Simulation summary

Crystal & System & Method & Remark & H-O distance at the transition state (a bond that the reaction forms) [Å] & O-Zn distance at the transition state (a bond that the reaction forms) [Å] & H-O distance at the transition state (a bond that the reaction breaks) [Å] & Lower bound on the transition state's imaginary frequency [cm-1] \\
\hline
adsorbate-free amorphous InGaZnO4 & reaction H2O → OH* + H* (dissociative adsorption), periodic cell with a 1.16 nm² cross section & r2SCAN+rVV10 & one patch of a glass that a learned potential made & 1.16 & 1.94 & 1.29 & 325 \\